DFT results

orthorhombic scandium aluminum silicide (Sc$_{3}$AlSi$_{2}$) (Immm) | GGA-PBEsol (remark: without LO-TO splitting) | highest optical phonon frequency at Γ: 375 cm^-1
monoclinic Si$_{10}$GeC (Cm) | N12 | mean density of states in a window of roughly ±0.4 eV centred on E$_{F}$: 0.065 states/eV per atom
monoclinic Ag$_{2}$KPO$_{3}$S (Cm), fixed KNa$_{2}$PO$_{3}$S cell | HSE06 | calculated bandgap energy: 2.62 eV
orthorhombic intermetallic MgCu$_{5}$ (Cmmm) | LDA (remark: doubtful: it includes the strain energy of another functional's geometry) | E$_{f}$: 0.00 eV per atom
Lu4O (Pm-3m) | GGA-PBEsol (remark: without LO-TO splitting) | highest optical phonon frequency at Γ: 294 cm^-1
PdSiS3 (C2/m), -0.75% uniaxial strain along [010] | LDA | V/N: 19.3 Å3/atom
orthorhombic intermetallic Au$_{3}$Ag (Pmm2), at p = 4.5 GPa | PET-OMat-S (machine-learned potential) | lowest zone-centre optic mode frequency (negative when imaginary): 46.27 cm^-1
rhombohedral Mg$_{2}$Cd$_{2}$S$_{3}$Se (R3m) | HSE06 | calculated E$_{g}$^dir: 2.750 eV